Simulation summary

According to r²SCAN, cotunnite HfO₂ (under biaxial strain of +3% in the (001) plane, other dimensions fixed) has a mean NN distance of 2.125 Å, a shortest Hf–neighbor distance in the first coordination shell of 2.111 Å and a maximum first-shell Hf–neighbour separation r_max of 2.647 Å.
According to HSE, tetragonal MgC₂ (P4₂/mnm) (under biaxial strain of +3% in the (100) plane, other dimensions fixed) has a mean NN distance of 1.563 Å, a shortest C–neighbor distance in the first coordination shell of 1.248 Å and a maximum first-shell C–neighbour separation r_max of 1.248 Å.
According to r²SCAN, tetragonal Rb₂O₈IBr (I4̄m2) (in the unit cell of Cs₂O₈IBr) has a mean NN distance of 1.942 Å and a mean radius of the first coordination shell around the rubidium site of 3.273 Å.
At the GGA-PBEsol level, orthorhombic TiMoCo (Imm2) (in the unit cell of WMoCo) shows a mean NN distance of 2.597 Å and a mean bond length between the Ti site and its 11 nearest neighbours of 2.691 Å.